Computed values

r2SCAN gives intermetallic ScFeZnGa4 [P4/mmm] a degree of current spin polarization (negative when minority-spin dominated) of 0.0 %, a lowest plasma frequency ωp along any direction of 3.05 eV, a largest principal value of the plasma frequency tensor of 3.58 eV, a resistivity scaling figure of merit ρ0 × λ of 19.4 10⁻¹⁶ Ω m², a resistivity times electron mean free path along the axis where the product is smallest of 15.8 10⁻¹⁶ Ω m² and a (ρλ)_max (worst axis) of 21.9 10⁻¹⁶ Ω m².
r²SCAN+rVV10 gives potassium lithium antimonide (KLi4Sb4) [Immm] a degree of current spin polarization (negative when minority-spin dominated) of 0.0 %.
r2SCAN predicts that intermetallic Nb3Pt [Cm] has a degree of current spin polarization (negative when minority-spin dominated) of 0.0 %, a lowest plasma frequency ωp along any direction of 1.82 eV, a largest principal value of the plasma frequency tensor of 2.45 eV, a resistivity scaling figure of merit ρ0 × λ of 24.1 10⁻¹⁶ Ω m², a resistivity times electron mean free path along the axis where the product is smallest of 18.5 10⁻¹⁶ Ω m² and a (ρλ)_max (worst axis) of 28.8 10⁻¹⁶ Ω m².
r2SCAN gives BaAcNi3As3O [P4/nmm] a degree of current spin polarization (negative when minority-spin dominated) of 0.0 %, a lowest plasma frequency ωp along any direction of 0.38 eV, a largest principal value of the plasma frequency tensor of 4.82 eV, a resistivity scaling figure of merit ρ0 × λ of 15.1 10⁻¹⁶ Ω m², a resistivity times electron mean free path along the axis where the product is smallest of 10.1 10⁻¹⁶ Ω m² and a √⟨v_F²⟩ of 4.60 10⁵ m/s.
r2SCAN predicts that cesium indium arsenide (CsIn4As2) [I4/mmm] has a degree of current spin polarization (negative when minority-spin dominated) of 0.0 %.
r2SCAN predicts that intermetallic TaTc [Pm-3m] has a degree of current spin polarization (negative when minority-spin dominated) of 0.0 %, a lowest plasma frequency ωp along any direction of 5.41 eV, a largest principal value of the plasma frequency tensor of 5.41 eV, a resistivity scaling figure of merit ρ0 × λ of 15.4 10⁻¹⁶ Ω m², a resistivity times electron mean free path along the axis where the product is smallest of 15.4 10⁻¹⁶ Ω m² and a (ρλ)_max (worst axis) of 15.4 10⁻¹⁶ Ω m².
r²SCAN+rVV10 predicts that h-zirconium ruthenium phosphide has a degree of current spin polarization (negative when minority-spin dominated) of 0.0 %, a √⟨v_F²⟩ of 2.46 10⁵ m/s, a lowest plasma frequency ωp along any direction of 2.01 eV, a resistivity scaling figure of merit ρ0 × λ of 15.6 10⁻¹⁶ Ω m², a resistivity times electron mean free path along the axis where the product is smallest of 7.6 10⁻¹⁶ Ω m² and a (ρλ)_max (worst axis) of 32.5 10⁻¹⁶ Ω m².
r2SCAN predicts that scandium zirconium indium nitride (ScZrInN) [P63mc] has a degree of current spin polarization (negative when minority-spin dominated) of 0.0 %, a lowest plasma frequency ωp along any direction of 0.88 eV, a largest principal value of the plasma frequency tensor of 4.42 eV, a resistivity scaling figure of merit ρ0 × λ of 23.9 10⁻¹⁶ Ω m², a resistivity times electron mean free path along the axis where the product is smallest of 16.3 10⁻¹⁶ Ω m² and a (ρλ)_max (worst axis) of 334.4 10⁻¹⁶ Ω m².
r2SCAN predicts that ZrCu2P2 [P-3m1] has a degree of current spin polarization (negative when minority-spin dominated) of 0.0 %.
r²SCAN+rVV10 predicts that lithium zinc aluminum hydride (Li5Zn2Al5H4) [R-3m] has a degree of current spin polarization (negative when minority-spin dominated) of 0.0 %, a √⟨v_F²⟩ of 9.62 10⁵ m/s, a lowest plasma frequency ωp along any direction of 0.76 eV, a resistivity scaling figure of merit ρ0 × λ of 16.1 10⁻¹⁶ Ω m², a resistivity times electron mean free path along the axis where the product is smallest of 10.9 10⁻¹⁶ Ω m² and a (ρλ)_max (worst axis) of 450.1 10⁻¹⁶ Ω m².
r2SCAN predicts that intermetallic Ta2Ni2Ru [I4/mmm] has a degree of current spin polarization (negative when minority-spin dominated) of 0.0 %, a lowest plasma frequency ωp along any direction of 1.67 eV, a largest principal value of the plasma frequency tensor of 3.46 eV, a resistivity scaling figure of merit ρ0 × λ of 16.2 10⁻¹⁶ Ω m², a resistivity times electron mean free path along the axis where the product is smallest of 11.8 10⁻¹⁶ Ω m² and a (ρλ)_max (worst axis) of 66.0 10⁻¹⁶ Ω m².
r2SCAN predicts that scandium iridium germanide (ScIrGe) [Ima2] has a degree of current spin polarization (negative when minority-spin dominated) of 0.0 %, a lowest plasma frequency ωp along any direction of 1.08 eV, a largest principal value of the plasma frequency tensor of 5.00 eV, a resistivity scaling figure of merit ρ0 × λ of 23.1 10⁻¹⁶ Ω m², a resistivity times electron mean free path along the axis where the product is smallest of 9.4 10⁻¹⁶ Ω m² and a (ρλ)_max (worst axis) of 133.6 10⁻¹⁶ Ω m².
r²SCAN+rVV10 predicts that lithium scandium nickel antimonide (LiScNi2Sb2) [P-4m2] has a degree of current spin polarization (negative when minority-spin dominated) of 0.0 %.
r²SCAN+rVV10 gives yttrium ruthenium nitride (Y8Ru4N3) [P4mm] a degree of current spin polarization (negative when minority-spin dominated) of 0.0 %, a √⟨v_F²⟩ of 4.29 10⁵ m/s, a lowest plasma frequency ωp along any direction of 0.39 eV, a resistivity scaling figure of merit ρ0 × λ of 20.2 10⁻¹⁶ Ω m², a resistivity times electron mean free path along the axis where the product is smallest of 13.6 10⁻¹⁶ Ω m² and a (ρλ)_max (worst axis) of 603.5 10⁻¹⁶ Ω m².
r2SCAN gives Y5Ac4Rh3Au3 [R3] a degree of current spin polarization (negative when minority-spin dominated) of 0.0 %, a lowest plasma frequency ωp along any direction of 1.53 eV, a largest principal value of the plasma frequency tensor of 1.57 eV, a resistivity scaling figure of merit ρ0 × λ of 36.5 10⁻¹⁶ Ω m², a resistivity times electron mean free path along the axis where the product is smallest of 36.2 10⁻¹⁶ Ω m² and a (ρλ)_max (worst axis) of 37.2 10⁻¹⁶ Ω m².
r²SCAN+rVV10 gives yttrium ruthenium iodide (Y2RuI2) [P-3m1] a degree of current spin polarization (negative when minority-spin dominated) of 16 %, a √⟨v_F²⟩ of 2.48 10⁵ m/s, a lowest plasma frequency ωp along any direction of 0.45 eV, a resistivity scaling figure of merit ρ0 × λ of 150.1 10⁻¹⁶ Ω m², a resistivity times electron mean free path along the axis where the product is smallest of 108.1 10⁻¹⁶ Ω m² and a (ρλ)_max (worst axis) of 673.0 10⁻¹⁶ Ω m².
r2SCAN predicts that mitrofanovite Pt3Te4 has a degree of current spin polarization (negative when minority-spin dominated) of 0.0 %, a lowest plasma frequency ωp along any direction of 3.35 eV, a largest principal value of the plasma frequency tensor of 5.30 eV, a resistivity scaling figure of merit ρ0 × λ of 18.5 10⁻¹⁶ Ω m², a resistivity times electron mean free path along the axis where the product is smallest of 14.9 10⁻¹⁶ Ω m² and a (ρλ)_max (worst axis) of 36.4 10⁻¹⁶ Ω m².
r²SCAN+rVV10 predicts that Zr2PCl2 [R-3m] has a degree of current spin polarization (negative when minority-spin dominated) of 0.0 %, a √⟨v_F²⟩ of 2.29 10⁵ m/s, a lowest plasma frequency ωp along any direction of 0.17 eV, a resistivity scaling figure of merit ρ0 × λ of 37.7 10⁻¹⁶ Ω m², a resistivity times electron mean free path along the axis where the product is smallest of 25.2 10⁻¹⁶ Ω m² and a largest principal value of the plasma frequency tensor of 2.13 eV.
r2SCAN predicts that scandium gold silicide (ScAuSi) [P-6m2] has a degree of current spin polarization (negative when minority-spin dominated) of 0.0 %, a lowest plasma frequency ωp along any direction of 1.19 eV, a largest principal value of the plasma frequency tensor of 1.60 eV, a resistivity scaling figure of merit ρ0 × λ of 111.5 10⁻¹⁶ Ω m², a resistivity times electron mean free path along the axis where the product is smallest of 107.5 10⁻¹⁶ Ω m² and a (ρλ)_max (worst axis) of 120.6 10⁻¹⁶ Ω m².
r2SCAN predicts that 2H-tantalum disulfide [P63/mmc] has a degree of current spin polarization (negative when minority-spin dominated) of 0.0 %, a lowest plasma frequency ωp along any direction of 1.27 eV, a largest principal value of the plasma frequency tensor of 3.66 eV, a resistivity scaling figure of merit ρ0 × λ of 16.3 10⁻¹⁶ Ω m², a resistivity times electron mean free path along the axis where the product is smallest of 11.5 10⁻¹⁶ Ω m² and a (ρλ)_max (worst axis) of 98.6 10⁻¹⁶ Ω m².
r²SCAN+rVV10 gives neodymium cobalt boride (NdCo4B4) [P42/n] a degree of current spin polarization (negative when minority-spin dominated) of 0.0 %, a √⟨v_F²⟩ of 1.81 10⁵ m/s, a lowest plasma frequency ωp along any direction of 1.14 eV, a resistivity scaling figure of merit ρ0 × λ of 31.5 10⁻¹⁶ Ω m², a resistivity times electron mean free path along the axis where the product is smallest of 15.8 10⁻¹⁶ Ω m² and a (ρλ)_max (worst axis) of 63.2 10⁻¹⁶ Ω m².
r2SCAN predicts that calcium zirconium oxide (CaZrO2) [R-3m] has a degree of current spin polarization (negative when minority-spin dominated) of 0.0 %, a lowest plasma frequency ωp along any direction of 1.37 eV, a largest principal value of the plasma frequency tensor of 5.17 eV, a resistivity scaling figure of merit ρ0 × λ of 19.2 10⁻¹⁶ Ω m², a resistivity times electron mean free path along the axis where the product is smallest of 13.4 10⁻¹⁶ Ω m² and a (ρλ)_max (worst axis) of 146.9 10⁻¹⁶ Ω m².
r²SCAN+rVV10 gives titanium gallium telluride (Ti2Ga4Te) [P4/nmm] a degree of current spin polarization (negative when minority-spin dominated) of 0.0 %, a √⟨v_F²⟩ of 4.53 10⁵ m/s, a lowest plasma frequency ωp along any direction of 2.17 eV, a resistivity scaling figure of merit ρ0 × λ of 18.8 10⁻¹⁶ Ω m², a resistivity times electron mean free path along the axis where the product is smallest of 14.5 10⁻¹⁶ Ω m² and a (ρλ)_max (worst axis) of 47.0 10⁻¹⁶ Ω m².
r²SCAN+rVV10 gives intermetallic HgGa3 [R-3m] a degree of current spin polarization (negative when minority-spin dominated) of 0.0 %, a √⟨v_F²⟩ of 12.45 10⁵ m/s, a lowest plasma frequency ωp along any direction of 7.26 eV, a resistivity scaling figure of merit ρ0 × λ of 9.8 10⁻¹⁶ Ω m², a resistivity times electron mean free path along the axis where the product is smallest of 8.7 10⁻¹⁶ Ω m² and a (ρλ)_max (worst axis) of 12.8 10⁻¹⁶ Ω m².
r²SCAN+rVV10 predicts that thorium zirconium selenide (ThZr3Se6) [C2/m] has a degree of current spin polarization (negative when minority-spin dominated) of 0.0 %, a √⟨v_F²⟩ of 4.25 10⁵ m/s, a lowest plasma frequency ωp along any direction of 1.61 eV, a resistivity scaling figure of merit ρ0 × λ of 19.5 10⁻¹⁶ Ω m², a resistivity times electron mean free path along the axis where the product is smallest of 13.3 10⁻¹⁶ Ω m² and a (ρλ)_max (worst axis) of 65.7 10⁻¹⁶ Ω m².
r²SCAN+rVV10 gives La2SiCl2 [C2/m] a degree of current spin polarization (negative when minority-spin dominated) of 0.0 %, a √⟨v_F²⟩ of 3.48 10⁵ m/s, a lowest plasma frequency ωp along any direction of 0.62 eV, a resistivity scaling figure of merit ρ0 × λ of 51.1 10⁻¹⁶ Ω m², a resistivity times electron mean free path along the axis where the product is smallest of 21.8 10⁻¹⁶ Ω m² and a (ρλ)_max (worst axis) of 204.6 10⁻¹⁶ Ω m².
r2SCAN gives calcium mercury telluride (Ca3Hg4Te) [R-3m] a degree of current spin polarization (negative when minority-spin dominated) of 0.0 %, a lowest plasma frequency ωp along any direction of 0.52 eV, a largest principal value of the plasma frequency tensor of 3.89 eV, a resistivity scaling figure of merit ρ0 × λ of 34.9 10⁻¹⁶ Ω m², a resistivity times electron mean free path along the axis where the product is smallest of 23.8 10⁻¹⁶ Ω m² and a (ρλ)_max (worst axis) of 543.5 10⁻¹⁶ Ω m².
r²SCAN+rVV10 gives Cs3PtGe4 [Pmmn] a degree of current spin polarization (negative when minority-spin dominated) of 0.0 %, a √⟨v_F²⟩ of 7.63 10⁵ m/s, a lowest plasma frequency ωp along any direction of 0.22 eV, a resistivity scaling figure of merit ρ0 × λ of 48.8 10⁻¹⁶ Ω m², a resistivity times electron mean free path along the axis where the product is smallest of 18.3 10⁻¹⁶ Ω m² and a maximum plasma energy ħω_p of 4.71 eV.
PBEsol gives Ca3Hg4Po [R-3m] a degree of current spin polarization (negative when minority-spin dominated) of 0.0 % and a ratio of the second-smallest to the smallest plasma frequency of 4.5.
r²SCAN+rVV10 gives barium silicide (BaSi6) [C2/m] a degree of current spin polarization (negative when minority-spin dominated) of 0.0 %, a √⟨v_F²⟩ of 4.82 10⁵ m/s, a lowest plasma frequency ωp along any direction of 0.93 eV, a resistivity scaling figure of merit ρ0 × λ of 154.8 10⁻¹⁶ Ω m², a resistivity times electron mean free path along the axis where the product is smallest of 104.8 10⁻¹⁶ Ω m² and a (ρλ)_max (worst axis) of 242.1 10⁻¹⁶ Ω m².
r2SCAN predicts that nickel bismuth bromide (NiBi6Br) [Cm] has a degree of current spin polarization (negative when minority-spin dominated) of 0.0 % and a plasma frequency ratio (largest/intermediate) of 4.2.
r2SCAN predicts that lithium bismuth antimonide (Li2BiSb) [Fm-3m] has a degree of current spin polarization (negative when minority-spin dominated) of 0.0 %, a lowest plasma frequency ωp along any direction of 9.81 eV, a largest principal value of the plasma frequency tensor of 9.81 eV, a resistivity scaling figure of merit ρ0 × λ of 8.2 10⁻¹⁶ Ω m², a resistivity times electron mean free path along the axis where the product is smallest of 8.2 10⁻¹⁶ Ω m² and a (ρλ)_max (worst axis) of 8.2 10⁻¹⁶ Ω m².